Simulation summary

formula  space group  expt.  method  formation energy [eV/atom]
Cu2YAs2  P4/nmm, no. 129  -  r2SCAN  -0.58
Al2Sr3P4  C2/c, no. 15  -  r2SCAN+rVV10  -1.19
Ru2NaGe2  I4/mmm, no. 139  -  r2SCAN  -0.19
ThAsTe  I4/mmm, no. 139  -  PBE  -1.19
Y2PdSb2  P63mc  -  r2SCAN+rVV10  -1.26
Ir3Sc2Ge  P6_3/mmc, no. 194  -  r2SCAN  -0.91
BiCaO2Cl  I4mm, no. 107  -  HSE06+D3  -2.14
dicalcium ferrite  Pmc2_1, no. 26  Ca2Fe2O5 (Pnma): formation enthalpy -511.3 kcal/mol (298 K)  r2SCAN  -2.41